Calculated properties

ZnBeSe2 [I-42d], temperature: 300
functional: Boltzmann equation in r²SCAN+rVV10
mean lattice thermal conductivity in r2SCAN with dispersion forces at 300 K: 18.6 W/(m K)
lattice thermal conductivity in its worst direction at 300 K by the Boltzmann equation in r2SCAN: 18.22 W/(m K)
ratio of the best direction's lattice thermal conductivity to the worst's at 300 K by the Boltzmann equation in r2SCAN: 1.03
mean width of the phonons, as a share of their frequency, at 300 K by the Boltzmann equation in r2SCAN: 0.51 %
share of the lattice thermal conductivity that is tunnelling between modes at 300 K by the Boltzmann equation in r2SCAN: 0.91 %

Cs₃YBiSb [#49]
functional: r²SCAN
density: 4.32 g/cm³
energy above competing phases: 11 meV/atom
cohesive energy: 2.62 eV/atom

Li₂Cu₇V₃Te₁₂ [#35], (110) surface
functional: r²SCAN
surface energy: 0.5 J/m²

Ba₄Bi₂Te [#122], temperature: 600, bands: hse06, carriers: electrons, doping: 19
functional: strained cells' levels (r²SCAN, without spin-orbit coupling)
electrons' deformation potential: 2.6 eV

PbThMo₁₀Re₂Se₆S₁₀ [#2]
functional: r²SCAN
volume: 20 Å³ per atom

RaSiO₃ [#19]
functional: r²SCAN
volume: 17 Å³ per atom

Zn₄GeO₆ [#122], temperature: 300, bands: hse06, carriers: electrons, doping: 19
functional: phonons at Γ and the response to a field (r²SCAN)
static permittivity, as AMSET was given it: 7.8
polar phonon's effective energy: 59 meV

GeAs₂S [#31]
functional: an independent-particle absorption spectrum (r²SCAN+rVV10, shifted to HSE06's gap)
calculated height of the onset of absorption above the band gap: 0.44 eV
birefringence at 589 nm: 0.887
refractive index at 589 nm: 4.32

Sc₂OS [#194], (10-11) surface
functional: r²SCAN+rVV10
surface energy: 1.3 J/m²

half-Heusler LuPtBi
functional: r²SCAN+rVV10
volume: 24 Å³ per atom

Sr₃YBi₃ [#198]
functional: r²SCAN+rVV10
density: 6.69 g/cm³
energy above competing phases: -6 meV/atom
cohesive energy: 3.67 eV/atom

YInTeSe [#160]
functional: HSE06+D3
calculated band gap: 0.5 eV